First-principles data

| crystal | symmetry | case | theory | remark | result |
|---|---|---|---|---|---|
| trigonal TiP2O6F2 | P-3, #147 | germanium substituting for phosphorus (GeP), 1 in 6 | rVV10 | doubtful: the moment doesn't fit the electron count, so bands are partly filled on this k-mesh | M_tot per cell 0.569 μ_B; largest local magnetic moment (spin contribution) 0.033 μ_B |
| trigonal Bi2Hg | P-3m1, #164 | (10-11) face, 9.4 Å film | HSE06 | - | calculated band gap 0.00 eV |